Al(CH3)3 adsorbate on Al-terminated Al3Ti(110) bearing 10.0 Cl atoms nm⁻², in-plane cell area 1.4 nm²; rev-vdW-DF2 (remark: the surface itself rearranges; the layer has a lower arrangement that the search missed; may include a further rebuilding of the surface); adsorbate Al–C bond length 1.98 Å